We ran PET-OMAD-S (machine-learned potential) on Al₄B₄N₄AsP₃ (P6̄m2) (remark: doubtful: it includes the strain energy of another functional's geometry) and found that its enthalpy of mixing ΔH_mix from the P6̄m2 end members AlBNAs and AlBNP is -3.815 meV atom⁻¹.